Simulation summary

crystal & symmetry & method & B$_0$ [GPa] \\
\hline
Cs2Tb6N2Te7 & C2/m & r2SCAN+rVV10 & 37 \\
Ca$_3$Cr$_2$O$_7$ & I4/mmm & r2SCAN+U & 167 \\